DFT results

AtHfN, point defect C_N in a sheet, site fraction 1/8; r2SCAN+D3(BJ); substitution energy E_sub 3.80 eV
Au2Pd (10-11) surface [R-3m], 8.6 Å thick layer; r2SCAN; specific surface energy 1.35 J/m²
Cl5Cs2Tl3 (100) surface [C2/m], 13.3 Å thick layer; HISS (remark: doubtful: it includes the strain energy of another functional's geometry); specific surface energy 0.19 J/m²
AlAsCa2Ge (010) surface [P2_1/m], 12.7 Å thick layer; r2SCAN+rVV10; CBM depth below vacuum 3.19 eV